Simulation summary

compound & functional & remark & migration barrier (along [1-10]) [eV] & migration barrier (along [11-1]) [eV] & migration barrier in the easiest direction minus the bulk's [eV] & migration barrier in the easiest direction minus the bulk's, plus the segregation energy [eV] \\
\hline
migration of the complex of substitutional Zn and a vacancy on Al sites along the Σ3 (112) symmetric tilt grain boundary about [1$\bar{1}$0] in CsCl-structured IrAl & DFT (r2SCAN) & not checked against measurements & 2.25 & 3.05 & -0.33 & 0.05 \\